Au2CuSn4 in #12 was studied in DFT (r2SCAN), where its enthalpy of formation equals -0.07 eV atom⁻¹.